RPBE//rev-vdW-DF2 predicts that Mo(NH)F₃* decomposition to Mo(NH)F₂* + F* over Mo/N-terminated β-Mo₂N(001) has a transition-state energy relative to the adsorbed reactant of 0.83 eV.
rev-vdW-DF2 predicts that the reaction CHOH* → CH* + OH* on Ni(111) (remark: this method missed its lab check) has a transition-state energy relative to the adsorbed reactant of 0.69 eV.
rev-vdW-DF2 gives the fragmentation of Ti(CH₃C(CH₂)CH₃)Br₃ into TiBr₃ and CH₃C(CH₂)CH₃ (all adsorbed) on the aluminum-terminated (110) facet of Al₃Ti (remark: this method missed its lab check) a transition-state energy relative to the adsorbed reactant of 0.48 eV.
rev-vdW-DF2 predicts that the reaction Ru(C2H5)Cp(CO)* → RuCp(CO)* + C2H5* on Ru(0001) (remark: this method missed its lab check) has a transition-state energy relative to the adsorbed reactant of 0.31 eV.
r2SCAN+rVV10//rev-vdW-DF2 predicts that the reaction Ru(acac)2* → Ru(acac)* + acac* on Al-terminated RuAl(100) (acac: acetylacetonate) (remark: the same calculation in rev-vdW-DF2 missed its lab check) has a transition-state energy relative to the adsorbed reactant of 0.90 eV.
rev-vdW-DF2 predicts that the reaction Rh(acac)3* → Rh(acac)2* + acac* on Rh(111) precovered with 3.8 NH per nm² (1.57 nm² cell, acac: acetylacetonate) (remark: this method missed its lab check on clean surfaces' barriers; only an estimate, as no saddle converged) has a transition-state energy relative to the adsorbed reactant of 1.24 eV.
RPBE//rev-vdW-DF2 predicts that the decomposition of adsorbed SiF₃ to adsorbed SiF₂ and adsorbed F on the silicon-terminated (101̄1) face of hexagonal MoSi₂ has a transition-state energy relative to the adsorbed reactant of 0.11 eV.
rev-vdW-DF2 predicts that the surface step SiHOC(CH₃)(CHC(CH₃)(O))* → SiOC(CH₃)(CHC(CH₃)(O))* + H* on the Mo(110) surface (remark: this method missed its lab check) has a transition-state energy relative to the adsorbed reactant of 0.33 eV.